Computed values

1. Bi2Te2Se in P21/m, (010) surface, 4.3 Å film: HSE06 electron affinity 4.58 eV
2. zinc telluride(10-10) in No. 186, 3.7 Å film: PBEsol electron affinity 3.48 eV [expt.: ZnTe (zincblende, F-43m): electron affinity = 3.53 eV (300 K)]
3. cobaltite (cobalt sulfarsenide), (010) facet, 16.5 Å film: r2SCAN electron affinity 4.73 eV
4. rubidium monoxide(11-20) in No. 166, 8.3 Å film: MGGAC electron affinity 0.96 eV
5. BeCdSe2(010) in No. 26, 7.0 Å film: SCAN+rVV10 electron affinity 3.45 eV
6. cesium hydrosulfide(101) in No. 87, 12.0 Å film: HSE06 electron affinity 0.95 eV
7. PbSbO2I(100) in No. 63, 5.7 Å film: BEEF-vdW electron affinity 4.86 eV
8. ordered Si0.5Ge0.5(010) in No. 11, 3.9 Å film, hydrogen-capped: LAK electron affinity 2.53 eV
9. ScAlN2 in P4/nmm, (110) surface, 10.8 Å film: PBEsol electron affinity 3.01 eV
10. Sc2S3 in C2/c, (010) surface, 16.3 Å film: HSE06 electron affinity 4.06 eV
11. BaMgBiF(100) in No. 129, 11.6 Å film: r2SCAN electron affinity 2.34 eV
12. LaSnSbO6(11-20) in No. 149, 5.3 Å film: PBEsol electron affinity 4.75 eV
13. PbSnS2(010) in No. 12, 8.2 Å film: PBEsol (remark: doubtful: the cells may differ in a second way, such as a distortion that only some of them made, so their differences needn't come from the stated change) electron affinity 3.51 eV
14. Ba3CrN3(0001) in No. 176, 10.8 Å film: WC electron affinity 0.84 eV
15. Hg2ZnSe3(11-20) in No. 156, 8.4 Å film: PBEsol electron affinity 4.59 eV
16. ScInS3 in No. 11, freestanding sheet, 2 layers: LDA electron affinity 4.75 eV
17. ordered In2S1.5Se1.5(100) in No. 5, 4.9 Å film: HSEsol electron affinity 5.16 eV
18. YSc2N3(100) in No. 63, 5.7 Å film: PBEsol electron affinity 2.37 eV
19. Na3Ba3AsSb2, (10-10) surface slab, about 7 Å thick (on the ordered crystal's own axes), with Sr for the outermost Ba: PBEsol+D3 electron affinity 2.49 eV
20. Ag5Te2Se(110) in No. 15, 8.7 Å film: r2SCAN+D3(BJ)-ATM electron affinity 5.30 eV
21. BeCd2SeTe2(100) in No. 119, 6.4 Å film: r2SCAN electron affinity 3.73 eV
22. BeZn2SeTe2(11-20) in No. 156, 6.1 Å film: HSE06 electron affinity 3.53 eV
23. strontium orthostannate(110) in No. 64, 10.4 Å film: HSE06 electron affinity 2.24 eV
24. Pb2HgF6(100) in No. 71, 8.2 Å film: r2SCAN electron affinity 3.29 eV
25. LaAuSn(11-20) in No. 186, 4.8 Å film: HSE03 electron affinity 3.45 eV
26. ordered Hf0.5Zr0.5SnS4(100) in No. 119, 8.3 Å film: r2SCAN+D3(BJ)-ATM electron affinity 5.36 eV
27. Cs3VO2S2 in Imm2, (100) surface, 13.0 Å film: HSE06 electron affinity 1.54 eV
28. MgAs2, (001) film, about 8 Å thick, with Bi for the outermost As: PBEsol electron affinity 3.45 eV
29. Ba2HgSbBi in Cmc21, (100) surface, 7.4 Å film: WC electron affinity 2.99 eV
30. YScCS(11-20) in No. 160, 8.9 Å film: EV93 electron affinity 2.71 eV
31. CsAsH(010) in No. 12, 11.3 Å film: HSE06 electron affinity 1.46 eV
32. Hf3PtS8, neutral S vacancy (site 2 of 4) in a sheet, 36-atom cell: HSE06 electron affinity 4.69 eV